First-principles data

| Compound | Space group | Method | Remark | Result |
|---|---|---|---|---|
| NbSiO4 | I41/amd, No. 141 | HSE06 | - | largest atomic moment 0.56 μB; magnetisation 0.00 T; lead of parallel spins over the best other order -15 meV per magnetic atom |
| NaTmO2 | R-3m, No. 166 | HSE06 | 4f levels left out | calculated least direct gap 5.94 eV; calculated band gap with spin-orbit coupling 5.90 eV |
| Y2BC | C2/m, No. 12 | vdW-DF3-opt2 | - | volume 18.4 Å³ per atom |
| Ta6AlSn | Pm-3, No. 200 | PBEsol | - | volume 17.7 Å³ per atom |